Within B2GP-PLYP-D3(BJ)//ωB97X-D3(BJ), H⁻ formation from gaseous SiHCl2 by electron-induced ion-pair dissociation, leaving SiCl2⁺ (remark: not checked against measurements) is found to have a thermochemical threshold at 0 K of 10.98 eV.
the gas-phase dissociative electron attachment e⁻ + TaCpCl4 → TaCl4 + Cp⁻ was studied in B2GP-PLYP-D3(BJ)//ωB97X-D3(BJ) (remark: not checked against measurements), where its thermochemical threshold at 0 K equals 1.37 eV.
dissociative electron capture by gaseous MoCl2Br2 to give MoClBr2⁻ and atomic chlorine was studied in r2SCAN-D4//ωB97X-D3(BJ) (remark: not checked against measurements), where its thermochemical threshold at 0 K equals 1.23 eV.
the gas-phase dissociative ionization e⁻ + BMeF2 → BF2 + CH3⁺ + 2 e⁻ was studied in PBE0-D3(BJ)//ωB97X-D3(BJ) (remark: not checked against measurements), where its thermochemical threshold at 0 K equals 14.56 eV.
Within ωB97M-V//ωB97X-D3(BJ), the gas-phase ion-pair formation e⁻ + SnMe2I → SnMe2⁺ + I⁻ + e⁻ (remark: not checked against measurements) is found to have a thermochemical threshold at 0 K of 6.49 eV.
Within r2SCAN-D4//ωB97X-D3(BJ), e + Mo(CO)(PF3) → PF3 + Mo(CO)+ + 2e (dissociative ionization, gas phase) (remark: not checked against measurements; a ground state's spin is unsure) is found to have a thermochemical threshold at 0 K of 8.27 eV.
Within r2SCAN-D4//ωB97X-D3(BJ), the gas-phase ion-pair formation e⁻ + CoCp(CO)2 → Co(CO)2⁺ + Cp⁻ + e⁻ (remark: not checked against measurements) is found to have a thermochemical threshold at 0 K of 9.43 eV.
Within PBE0-D3(BJ)//ωB97X-D3(BJ), the gas-phase ion-pair formation e⁻ + MoO2H2 → MoO2H⁺ (rearranged) + H⁻ + e⁻ (remark: not checked against measurements) is found to have a thermochemical threshold at 0 K of 10.23 eV.
Within ωB97M-V//ωB97X-D3(BJ), the gas-phase dissociative ionization e⁻ + NEtMe → CH3CH2NCH2⁺ + H + 2 e⁻ (parent molecule: ethylmethylaminyl radical) (remark: not checked against measurements) is found to have a thermochemical threshold at 0 K of 10.31 eV.
Within CCSD(T)//ωB97X-D3(BJ), the reaction CH2FO(g) + e⁻ → CH2F(g) + O⁻(g) (parent molecule: fluoromethoxy radical) (remark: not checked against measurements) is found to have a thermochemical threshold at 0 K of 2.88 eV.
Within CCSD(T)//ωB97X-D3(BJ), the gas-phase dissociative electron attachment e⁻ + GeMeI2 → GeI2⁻ + CH3 (remark: not checked against measurements) is found to have a thermochemical threshold at 0 K of -0.48 eV.
the gas-phase ion-pair formation e⁻ + GeMe3(SiMe3) → GeMe3⁻ + SiMe3⁺ + e⁻ was studied in PBE0-D3(BJ)//ωB97X-D3(BJ) (remark: not checked against measurements), where its thermochemical threshold at 0 K equals 8.29 eV.